Simulation summary

[r²SCAN] amorphous oxide of In and Zn in the atomic ratio 5:1, O atom (bonded to 2 In and 2 Zn; 3.22 Å from the defect) at interstitial H (charge +1; as a hydroxyl; nearest metals Zn at 2.4 Å, In at 2.6 Å, Zn at 2.7 Å, In at 2.7 Å and In at 2.8 Å) (remark: not checked against measurements; a learned potential made the glass; without the cell's charged background, about 0.2 eV higher per unit of positive charge; with the core hole its sign may differ): ΔE_B(O 1s, initial state) with respect to the pristine-film O average = 0.21 eV, initial-state O 1s core-level shift (CLS) from the same atom's binding energy in the pristine structure = 0.10 eV
[r²SCAN] O_i near the amorphous SiO₂/amorphous InGaZnO₄ interface, model 2, depth of 0.4 Å in amorphous SiO₂ from interface 2, 2 O neighbor(s) in charge state +2, 1 Si and 2 Zn neighbor(s) in charge state -2 (remark: one site in one model; the same calculation in HSE06 missed its lab check): effective U for charge state +1 = 0.22 eV
[GGA-PBEsol] B1 ZrN, copper dopant on a zirconium site (remark: not checked against measurements): relaxation volume ΔV_rel = -1.3 Å3, rate of change of formation energy with (001) in-plane biaxial tensile strain = 36 meV/%, ∂E_form/∂ε for [100] uniaxial loading with free lateral relaxation, tensile strain positive = 15 meV/%
[rev-vdW-DF2] gaseous In2(C8H5F3NO)2(OtBu)4 (C8H5F3NO has SMILES [O-]C(=Cc1ccccn1)C(F)(F)F), of the crystal in space group P21/c, Z = 4 (primitive cell), hypothetical packing adopted from the Al analogue: total dipole moment μ_tot = 5.47 D, ⟨In–O⟩ = 2.130 Å, ⟨In–N⟩ = 2.271 Å
[HSE06 on r2SCAN geometries] amorphous In-Ga-Zn-O (In:Ga:Zn = 1:3:6), O atom (bonded to 1 In and 3 Zn at 1.92 to 2.21 Å), sample 5, generated by quenching, no defect introduced (remark: such values missed their lab check; a learned potential made the glass): electric quadrupole coupling constant C_Q of the O-17 nucleus = 1.94 MHz
[r2SCAN-D4/SMD//B3LYP-D4] aqueous oxidation of the Si-P bond of SiH2(OH)-PH2 (a cluster model of phosphorus-doped silicon) by H2O2, 3 extra explicit H2O, [etchant] = 1 M, multistep oxidation pathway (remark: this method missed its lab check; in ωB97M-V/SMD it lies below a neighboring minimum, so is no barrier from that side): G(TS2, 2 H transfers) − G(separated reactants) at 25 °C = 59.0 kJ mol⁻¹
[r²SCAN] amorphous In-Ga-Zn-O (In:Ga:Zn = 10:1:1), In atom (bonded to 5 O; to 7 O without the defect; 2.84 Å from the defect) at interstitial H (charge -1; as H on metal; nearest metals In at 1.9 Å, In at 2.1 Å, Ga at 2.3 Å, Ga at 2.6 Å and In at 2.8 Å) (remark: not checked against measurements; a learned potential made the glass; usually not the lowest form at this charge; without the cell's charged background, about 0.2 eV higher per unit of positive charge; with the core hole its sign may differ): ΔE_B(In 1s, initial state) with respect to the pristine-film In average = 0.38 eV, initial-state In 1s core-level shift (CLS) from the same atom's binding energy in the pristine structure = 0.29 eV
[r2SCAN+rVV10] Ge(111) with one H on each top Ge atom, etch step (*Ge)GeCl3 + Cl(g) → *Ge• + GeCl4(g) (Cl• breaking the last Ge-Ge back bond), surface unit cell of 1.25 nm² (remark: this method missed its lab check on barriers; a barrierless path may exist; any barrier to the etchant's arrival is left out; its electronic state is in doubt; semilocal DFT tends to lower or remove radicals' barriers; the saddle covers only a later part of the step; without the halogen atom's spin-orbit coupling): transition state energy with respect to the separated reactants = -1.16 eV